According to DFT (PBEsol), Lu2TiO5 (C2/c) (remark: without LO-TO splitting) has a maximum zone-center phonon frequency (no LO-TO splitting) of 706 cm⁻¹. According to DFT (r2SCAN), Sc₂S₃ (scandium(III) sulfide) (Immm, orthorhombic) (remark: without LO-TO splitting) has a maximum zone-center phonon frequency (no LO-TO splitting) of 327 cm⁻¹.